DFT results

| Compound | Symmetry | System | Theory | Remark | Result |
|---|---|---|---|---|---|
| Ti3CuZn2 | P4/mmm | - | WC | - | computed band gap 0.0 eV |
| YLa5O9 | P3m1 | - | PET-OMAD-S+D3(BJ) (machine-learned potential) | doubtful: it relaxed to a cell whose proportions differ from the given one's by over 8% | bulk modulus 165 GPa |
| InB2N2P | I-4m2 | - | PBE0 | - | computed smallest direct gap 1.715 eV |
| Zn2SiO4 | I-42m | uniaxially strained by +0.5% along [001] | MACE-MPA-0 (machine-learned potential) | - | energy relative to the unstrained cell 0.055 meV/atom; uniaxial stress, positive in tension 0.272 GPa |
| InHgCsI6 | P312 | - | DFT (LDA) | - | elastic constant C33 12.12 GPa; elastic constant C44 5.45 GPa; Poisson's ratio (Hill average) 0.379; longitudinal speed of sound in a polycrystal 1.910 km/s; transverse speed of sound in a polycrystal 0.843 km/s; elastic Debye temperature 79.25 K |
| Al3GaAs3Sb | Cm | - | PET-OMat-S (machine-learned potential) | without LO-TO splitting | highest zone-center phonon 348 cm⁻¹ |
| W2BaSe6 | C2/m | - | OFR2 | doubtful | electron effective mass 0.44 electron masses |
| In2MnZnF6 | Fm-3m | - | OFR2 | doubtful: it includes the strain energy of another functional's geometry | formation energy -2.0 eV per atom |
| Cu2HgZrSe2Te2 | Fmm2 | - | DFT-r2SCAN | without LO-TO splitting | highest zone-center phonon 256 cm⁻¹ |
| In5P4Sb | Imm2 | -3.6% biaxial strain in the (100) plane, other dimensions held | MACE-MPA-0 (machine-learned potential) | - | energy relative to the unstrained cell 34.38 meV/atom; mean in-plane stress, positive in tension -5.814 GPa |
| HfY2N2 | C2/m | - | rVV10 | - | density of states within about 0.4 eV of the Fermi level 0.627 states/eV per atom; highest zone-centre vibration of the computed cell 469.8 cm⁻¹ |
| ZnAg2SiS4 | Pc | - | DFT-r2SCAN | - | volume 21 Å³ per atom |